Calculated properties

Calculations on the band of the antisymmetric Si-H stretch of SiH3 bonded to Ge (one mode per cell) at the reacting site after the step SiH4(g) → SiH3* + H* (at two bonded surface atoms (bare Ge and bare Ge)) on otherwise H-covered Si(110) (1.3 nm² cell) with GGA-PBEsol (remark: the product may have lower forms) yield a harmonic wavenumber of 2161 cm-1. Calculations on the band of the bend of OH bonded to Si (mixed with the motion of the slab's own bonds; Si-O stretch of OH bonded to Si; 2 modes per cell) at the reacting site before the step O-H* + RuCp2 → O-Ru(C5H5)* + CpH on α-cristobalite SiO2(101) with 4.9 single silanols per nm² (1.6 nm² cell) with rev-vdW-DF2 (remark: such values missed their lab check in r2SCAN+rVV10) yield a harmonic wavenumber (intensity-weighted mean) of 976 cm-1. With HSE06 at r2SCAN's lattice, we obtain for the H–Sc complex (H_i–Sc_Hf) in monoclinic HfZrO4 in Pc (polar orthorhombic phase, Hf and Zr in alternate (001) planes, charge -2, C1 symmetry, local vibrational mode: the highest of 3) a harmonic wavenumber of 1542 cm-1. With r2SCAN+rVV10, we obtain for the band of the O-H stretch of hydrogen-bonded OH bonded to two Al and Hf (one mode per cell) at the reacting site after the step O-H* + Hf(OMe)4 → O-Hf(OMe)3* + MeOH on hydroxylated α-Al2O3(0001) with a bridging OH density of 15.3 nm⁻² (1.4 nm² cell) (remark: such values missed their lab check in r2SCAN+rVV10; the product may have lower forms) a harmonic wavenumber of 3622 cm-1 and a harmonic wavenumber with D in place of H of 2633 cm-1. Calculations on a Si atom occupying a Hf lattice site in monoclinic HfO2 in P21/c (charge 0, C1 symmetry, local vibrational mode: the 2nd highest of 2, mainly a stretch of O-Si) with PBEsol at r2SCAN's lattice (remark: its lab check passed, but had no case like this; may lie within the host's longitudinal optical band) yield a harmonic wavenumber of 820 cm-1. With PBEsol at r2SCAN's lattice, we obtain for the O–O complex (O_i–O_C) in 4H-SiC (4H polytype, charge 0, C1 but nearly Cs symmetry, local vibrational mode: the highest of 3, an asymmetric Si-O-Si stretch) a harmonic wavenumber of 1100 cm-1. Calculations on the band of the C-C stretch of CH3 bonded to C (mixed with the wag of CH2 bonded to C and Si; one mode per cell) at the reacting site after the step N-H* + Si(nPr)Cl3 → N-Si(nPr)Cl2* + HCl on β-Si3N4(0001) with 6.0 NH2 and 6.0 NH per nm² (1.5 nm² cell) with r2SCAN+rVV10 (remark: such values missed their lab check in r2SCAN+rVV10; the product may have lower forms) yield a harmonic wavenumber of 1048 cm-1. Calculations on gaseous CoF3⁻ (quartet, anion of: cobalt trifluoride) with ωB97X-D3(BJ) yield a harmonic wavenumber (mode 1 of 6 in ascending order) of 101 cm-1, a harmonic wavenumber (mode 2 of 6 in ascending order) of 130 cm-1, a harmonic wavenumber (mode 3 of 6 in ascending order) of 170 cm-1, a harmonic wavenumber (mode 4 of 6 in ascending order) of 476 cm-1, a harmonic wavenumber (mode 5 of 6 in ascending order) of 515 cm-1 and a harmonic wavenumber (mode 6 of 6 in ascending order) of 558 cm-1.